First-principles data

According to HSE06 on r2SCAN geometries, an O atom (bonded to 1 Ga and 2 Zn at 1.83 to 2.02 Å) in amorphous InGaZnO4 of low density (4.75 g/cm³) (defect-free, quenched sample 6) (remark: such values missed their lab check; a learned potential made the glass) has a ¹⁷O quadrupolar coupling constant C_Q of 4.68 MHz.